DFT results

When ZrMn4P2 (Cmmm, orthorhombic) is calculated with r2SCAN, the magnetization M is 0.00 μ_B/atom.
When Cs3AuC4 (I4/mmm) is calculated with HSE06, the magnetization M is 0.00 μ_B/atom.
We ran r2SCAN on CsRhF7 (R3, rhombohedral) and found that its magnetization M is 0.33 μ_B/atom.
We ran r2SCAN on NiRu2Be3 (P63/mmc, hexagonal) and found that its magnetization M is 0.07 μ_B/atom.
We ran r2SCAN+U on KCuMnF7 (Imma, orthorhombic) and found that its magnetization M is 0.00 μ_B/atom.
When Ca2EuPt3P3 (P-62m, hexagonal) is calculated with r2SCAN+rVV10 (remark: the magnetic order is undecided), the magnetization M is 0.73 μ_B/atom.
We ran r2SCAN+rVV10 on Tl2PS3 (P-1, triclinic) and found that its magnetization M is 0.00 μ_B/atom.
When RbKO (Pnma, orthorhombic) is calculated with r2SCAN, the magnetization M is 0.00 μ_B/atom.
When CeMnRu2Si2 (Cmmm, orthorhombic) is calculated with r2SCAN, the magnetization M is 0.42 μ_B/atom.
We ran r2SCAN on Ni2MnAl (I4/mmm, tetragonal) and found that its magnetization M is 1.21 μ_B/atom.
When Ba2CrOsO6 (Fm-3m, cubic) is calculated with r2SCAN+U, the magnetization M is 0.00 μ_B/atom.
We ran r2SCAN+rVV10 on KLiF2 (I-42d, tetragonal) and found that its magnetization M is 0.00 μ_B/atom.
We ran PBE on BaAuSb (P63/mmc) and found that its magnetization M is 0.00 μ_B/atom.
When Rb2BaHfSi2O8 (P-3m1) is calculated with HSE06, the magnetization M is 0.00 μ_B/atom.
When Ta3Ir15B2 (Cm, monoclinic) is calculated with PBE, the magnetization M is 0.00 μ_B/atom.
When CsInF4 (P4/mmm, tetragonal) is calculated with HSE06, the magnetization M is 0.00 μ_B/atom.
When Zr3Rh (Cmcm, orthorhombic) is calculated with r2SCAN, the magnetization M is 0.00 μ_B/atom.
When Na4SnO4 (I-4, tetragonal) is calculated with r2SCAN+rVV10, the magnetization M is 0.00 μ_B/atom.
We ran r2SCAN on NaBa3CoVO8 (P3m1) and found that its magnetization M is 0.00 μ_B/atom.
When SrTaBO5 (C2/c, monoclinic) is calculated with HSE06, the magnetization M is 0.00 μ_B/atom.
We ran PBEsol on MgZrN2 (I41/amd, tetragonal) and found that its magnetization M is 0.00 μ_B/atom.
When YCl (R-3m, rhombohedral) is calculated with PBE, the magnetization M is 0.39 μ_B/atom.
We ran r2SCAN on Lu2Rh9B6 (P6/mmm, hexagonal) and found that its magnetization M is 0.00 μ_B/atom.
We ran PBE on BiBr3 (Imma, orthorhombic) and found that its magnetization M is 0.00 μ_B/atom.
When Li2HgGeSe4 (Pmn21, orthorhombic) is calculated with r2SCAN+rVV10, the magnetization M is 0.00 μ_B/atom.
When ZrNI (P21/m, monoclinic) is calculated with r2SCAN+D3, the magnetization M is 0.00 μ_B/atom.
We ran PBE on Y2OsIr3B4 (C2, monoclinic) and found that its magnetization M is 0.00 μ_B/atom.
When CsSrCl3 (Imma) is calculated with PBE, the magnetization M is 0.00 μ_B/atom.
We ran r2SCAN on AgVCl6 (R-3, rhombohedral) and found that its magnetization M is 0.00 μ_B/atom.
We ran HSE06 on Hf(SeO3)2 (P21/c, monoclinic) and found that its magnetization M is 0.00 μ_B/atom.
We ran HSE06 on rhombohedral BaTiO3 (R3m, rhombohedral) and found that its magnetization M is 0.00 μ_B/atom.
We ran r2SCAN on kesterite Ag2FeSnS4 and found that its magnetization M is 0.00 μ_B/atom.